Task: estimate the r2SCAN+U result for AcCoSbO6 in C2.
Answer: electron eff. mass (16° off the (100) normal) 14 m₀, conduction-band effective mass at 16° from the c axis 37 m₀ and conduction-band effective mass along b 38 m₀